DFT results

DFT-r2SCAN gives LiZnSb (F-43m) a V/N of 21.3 Å^3/atom.